{"compound": "hydroxylated w-ZnO(0001) with a bridging OH coverage of 5.6 nm⁻²", "system": "surface Zn atom (bonded to 4 O; 1.3 Å below the adsorbate-free surface's top heavy atom; Zn-O 1.97 to 2.08 Å; one of 2 alike) beside reacted SiH4 (split into SiH3 (on O) and H (on Zn)), coverage 0.92 per nm²", "method": "r²SCAN ΔSCF on r²SCAN+rVV10 geometries", "remark": "its lab check passed, but had no case like this; the slab has an unscreened polarization field; the slab's own field lowers the top's lines by roughly 0.2 eV against the substrate's; other products may be lower", "ΔBE(Zn 2p3/2) vs. the substrate peak [eV]": 0.60, "initial-state contribution to the Zn 2p3/2 core-level shift relative to the substrate peak [eV]": 0.36}
{"compound": "bare zinc-blende ZnS(110)", "system": "surface Zn atom (bonded to 3 S, and to O of the adsorbate; 2.0 Å below the adsorbate-free surface's top heavy atom) beside reacted O3 (split into 3 × O (on S and Zn)), coverage 0.82 per nm²", "method": "PBEsol ΔSCF on r²SCAN+rVV10 geometries", "remark": "its lab check passed, but had no case like this; other products may be lower", "ΔBE(Zn 2p3/2) vs. the substrate peak [eV]": 0.07}